1. BCCa₃Cl₂N (Pnma, #62): r²SCAN rms displacement along one axis at 0 K (Ca) 0.051 Å, rms displacement along one axis at 0 K (B) 0.059 Å, rms displacement along one axis at 0 K (C) 0.062 Å, rms displacement along one axis at 0 K (N) 0.063 Å, rms displacement along one axis at 0 K (Cl) 0.057 Å
2. F₅SbTl₂ (Cmcm, #63): r²SCAN+rVV10 rms displacement along one axis at 0 K (Tl) 0.045 Å, rms displacement along one axis at 0 K (Sb) 0.041 Å, rms displacement along one axis at 0 K (F) 0.079 Å
3. O₅V₃ (P1̄, #2): r²SCAN+U rms displacement along one axis at 0 K (V) 0.037 Å, rms displacement along one axis at 0 K (O) 0.053 Å
4. Ho₆O₁₂W (R3̄, #148): r²SCAN rms displacement along one axis at 0 K (Ho) 0.030 Å, rms displacement along one axis at 0 K (W) 0.026 Å, rms displacement along one axis at 0 K (O) 0.054 Å
5. ScCu4In (F-43m): r²SCAN rms displacement along one axis at 0 K (Sc) 0.047 Å, rms displacement along one axis at 0 K (Cu) 0.043 Å, rms displacement along one axis at 0 K (In) 0.037 Å
6. CaSSeSr (R3m, #160): r²SCAN+rVV10 rms displacement along one axis at 0 K (Sr) 0.042 Å, rms displacement along one axis at 0 K (Ca) 0.051 Å, rms displacement along one axis at 0 K (Se) 0.043 Å, rms displacement along one axis at 0 K (S) 0.053 Å
7. BaCINO (Pnma, #62): r²SCAN rms displacement along one axis at 0 K (Ba) 0.042 Å, rms displacement along one axis at 0 K (C) 0.066 Å, rms displacement along one axis at 0 K (O) 0.075 Å, rms displacement along one axis at 0 K (N) 0.074 Å, rms displacement along one axis at 0 K (I) 0.047 Å
8. Ba₆S₈Zr (Fm3̄m, #225): r²SCAN+rVV10 rms displacement along one axis at 0 K (Ba) 0.040 Å, rms displacement along one axis at 0 K (Zr) 0.040 Å, rms displacement along one axis at 0 K (S) 0.055 Å
9. Al₂Cr₃CuSe₈ (R3m, #160): r²SCAN rms displacement along one axis at 0 K (Cu) 0.049 Å, rms displacement along one axis at 0 K (Al) 0.052 Å, rms displacement along one axis at 0 K (Cr) 0.042 Å, rms displacement along one axis at 0 K (Se) 0.040 Å
10. HNaO₄SiZn (P2₁2₁2₁, #19): r²SCAN rms displacement along one axis at 0 K (Na) 0.071 Å, rms displacement along one axis at 0 K (Zn) 0.043 Å, rms displacement along one axis at 0 K (H) 0.120 Å, rms displacement along one axis at 0 K (Si) 0.044 Å, rms displacement along one axis at 0 K (O) 0.061 Å
11. Ba2LaAsO6 (Fm-3m): r²SCAN rms displacement along one axis at 0 K (Ba) 0.038 Å, rms displacement along one axis at 0 K (La) 0.030 Å, rms displacement along one axis at 0 K (As) 0.032 Å, rms displacement along one axis at 0 K (O) 0.062 Å
12. AsLaO₂Ti (Cmcm, #63): r²SCAN rms displacement along one axis at 0 K (La) 0.032 Å, rms displacement along one axis at 0 K (Ti) 0.045 Å, rms displacement along one axis at 0 K (As) 0.038 Å, rms displacement along one axis at 0 K (O) 0.056 Å